Calculations on Mg2Pd (Fm-3m) with EAM (force field) yield a bulk modulus of 46 GPa.
With rVV10, we obtain for C26H26S2 (P-1) (at 3 GPa) (remark: doubtful: the cell isn't fully relaxed) a lowest optical phonon at the zone centre (negative if imaginary) of 76.80 cm⁻¹.